Calculations on the etch step (*O)2SiF2 + H(g) → (*O)SiHF2 + *O• (H• breaking the Si-O back bond, from the Si side) on non-crystalline SiO<sub>2</sub> bearing 4.1 fluorine atoms per nm² (initial bond lengths of one Si at the site: Si–F 1.56, 1.58 Å and Si–O 1.60, 1.61 Å, 1.60 Å bond cleaved, 1.45 nm² cell) with HSE06-D3(BJ)//r2SCAN+rVV10 with a ωB97M-V cluster correction (remark: not checked against measurements; one patch of a glass that a learned potential made; one site of one small amorphous model; the surface is metastable, as it has a lower form) yield an E<sub>ads</sub> of the reactant (negative if bound) of -0.03 eV.
Calculations on the etch step (*Ge)GeH2(OH) + HF(g) → *GeH + GeH2F(OH)(g) (HF breaking the last Ge-Ge back bond) on H-terminated Ge(111) (one H per surface Ge atom) (1.25 nm² supercell) with HSE06-D3(BJ)//r2SCAN+rVV10 (remark: not checked against measurements) yield an E<sub>ads</sub> of the reactant (negative if bound) of -0.51 eV, an E(separated products) − E(separated reactants) of 0.13 eV, a reaction energy from separated reactants to adsorbed products of -0.13 eV and a desorption energy E<sub>des</sub> of the volatile product of 0.26 eV.